Calculated properties

When the etch reaction LaF3(s) + 2 CH4(g) → LaF(CH3)2(g) + 2 HF(g) of LaF₃ in its bulk form (P-3c1) is calculated with ωB97M-V//r²SCAN+rVV10 (remark: only r2SCAN+rVV10 has a lab check's verdict), the overall reaction energy per atom removed is 10.42 eV.
We ran RPBE//r²SCAN+rVV10 on the etch reaction NiCl2(s) + HBr(g) → NiClBr(g) + HCl(g) of NiCl₂ in its bulk form (R-3m) (remark: only r2SCAN+rVV10 has a lab check's verdict) and found that its overall reaction energy per atom removed is 0.72 eV.
When the reaction Al* + 3 F* + 2 Ga(NMe2)3(g) → Al vacancy + AlF(NMe2)2(g) + 2 GaF(NMe2)2(g) at a top Al atom (originally bonded to 5 F) on α-AlF₃(01-12), five-coordinated site (1.92 nm² surface cell) is calculated with ωB97M-V//r²SCAN+rVV10 (remark: r2SCAN+rVV10 missed its lab check on which materials etch), the overall reaction energy per atom removed is 6.02 eV.
When the etch reaction 1/2 In2O3(s) + 3 HCl(g) + 2 NH3(g) → InCl3(NH3)2(g) + 1.5 H2O(g) of bulk In2O3 (Ia-3) is calculated with HSE06-D3(BJ)//r²SCAN+rVV10 (remark: only r2SCAN+rVV10 has a lab check's verdict), the overall reaction energy per atom removed is -2.51 eV.
When the reaction Hf* + 4 Htfac(g) → Hf vacancy holding 4 H + Hf(tfac)4(g) (tfac = trifluoroacetylacetonate) at a top Hf atom (originally bonded to 6 O) on bare (-111) surface of monoclinic HfO₂ (1.31 nm² surface cell) is calculated with rev-vdW-DF2//r²SCAN+rVV10 (remark: r2SCAN+rVV10 missed its lab check on which materials etch), the overall reaction energy per atom removed is -2.36 eV.
We ran ωB97M-V//r²SCAN+rVV10 on the reaction Hf* + 4 F* + 3 HNMe2(g) → Hf vacancy + HfF(NMe2)3(g) + 3 HF(g) at a top Hf atom (originally bonded to 6 F) on HfF4(100) (1.52 nm² cell) (remark: r2SCAN+rVV10 missed its lab check on which materials etch) and found that its overall reaction energy per atom removed is 7.12 eV.
When the reaction Hf* + 4 F* + 3 Si(CH3)3(OCH3)(g) → Hf vacancy + HfF(OCH3)3(g) + 3 SiF(CH3)3(g) at a top Hf atom (originally bonded to 5 F and 1 O) on amorphous HfO₂ surface with an F coverage of 6.7 nm⁻² (1.19 nm² surface cell) is calculated with RPBE//r²SCAN+rVV10 (remark: r2SCAN+rVV10 missed its lab check on which materials etch; one patch of a glass that a learned potential made; the surface is metastable, as it has a lower form), the overall reaction energy per atom removed is 1.15 eV.
We ran rev-vdW-DF2//r²SCAN+rVV10 on the reaction Ga* + 3 F* + 2 Sn(acac)2(g) → Ga vacancy + GaF(acac)2(g) + 2 SnF(acac)(g) at a top Ga atom (originally bonded to 3 F and 2 O) on fluorinated β-phase Ga₂O₃(010) with 11.6 F per square nanometre (1.37 nm² surface cell) (remark: r2SCAN+rVV10 missed its lab check on which materials etch; the surface is metastable, as it has a lower form) and found that its overall reaction energy per atom removed is 2.62 eV.
When the reaction Ga* + 3 F* + Hacac(g) → Ga vacancy + GaF2(acac)(g) + HF(g) at a top Ga atom (originally bonded to 5 F) on GaF3(01-12) at its fivefold site (2.01 nm² cell) is calculated with ωB97M-V//r²SCAN+rVV10 (remark: r2SCAN+rVV10 missed its lab check on which materials etch), the overall reaction energy per atom removed is 3.44 eV.
When the reaction Zr* + 4 F* + 2 SiBr4(g) → Zr vacancy + ZrF2Br2(g) + 2 SiFBr3(g) at a top Zr atom (originally bonded to 6 F) on (-111) crystal plane of beta-phase ZrF₄, as a surface (1.80 nm² surface cell) is calculated with RPBE//r²SCAN+rVV10 (remark: r2SCAN+rVV10 missed its lab check on which materials etch), the overall reaction energy per atom removed is 0.08 eV.
We ran RPBE//r²SCAN+rVV10 on the reaction Y* + 3 F* + 3 SiCl4(g) → Y vacancy + YCl3(g) + 3 SiFCl3(g) at a top Y atom (originally bonded to 8 F) on YF₃(010) surface (1.66 nm² surface cell) (remark: r2SCAN+rVV10 missed its lab check on which materials etch) and found that its overall reaction energy per atom removed is 2.40 eV.
We ran rev-vdW-DF2//r²SCAN+rVV10 on the reaction Al* + 3 F* + 2 Hacac(g) → Al vacancy + AlF(acac)2(g) + 2 HF(g) at a top Al atom (originally bonded to 3 F and 3 O) on fluorinated α-Al₂O₃(0001) with 10.2 F/nm² (reconstructed surface, 1.37 nm² cell) (remark: r2SCAN+rVV10 missed its lab check on which materials etch; the starting site has a lower form; the surface has many rebuilt forms, and lower ones may exist) and found that its overall reaction energy per atom removed is 3.16 eV.
We ran r²SCAN+rVV10 on the reaction Li* + F* + NMe3(g) → Li vacancy + LiF(NMe3)(g) at a top Li atom (originally bonded to 5 F) on LiF(100) surface (1.18 nm² surface cell) (remark: not checked against measurements) and found that its overall reaction energy per atom removed is 3.29 eV.
When the etch reaction MgO(s) + 2 Hacnac(g) → Mg(acnac)2(g) + H2O(g) (acnac = 4-iminopent-2-en-2-olate) of bulk MgO (Fm-3m) is calculated with ωB97M-V//r²SCAN+rVV10 (remark: only r2SCAN+rVV10 has a lab check's verdict), the overall reaction energy per atom removed is 0.93 eV.
When the reaction Sc* + 3 F* + 2 PMe3(g) → Sc vacancy + ScF3(PMe3)2(g) at a top Sc atom (originally bonded to 5 F) on ScF₃(100) slab at its fivefold-coordinated site (1.62 nm² surface cell) is calculated with rev-vdW-DF2//r²SCAN+rVV10 (remark: not checked against measurements; the vacancy's form may be peculiar to r2SCAN+rVV10), the overall reaction energy per atom removed is 3.02 eV.
When the etch reaction MnCl2(s) + 2 CH4(g) → Mn(CH3)2(g) + 2 HCl(g) of MnCl₂ in its bulk form (R-3m) is calculated with r²SCAN+rVV10, the overall reaction energy per atom removed is 6.74 eV.
We ran ωB97M-V//r²SCAN+rVV10 on the etch reaction HfF4(s) + 3 CH3COOH(g) → HfF(CH3COO)3(g) + 3 HF(g) of HfF₄ in its bulk form (C2/c) (remark: only r2SCAN+rVV10 has a lab check's verdict) and found that its overall reaction energy per atom removed is 2.78 eV.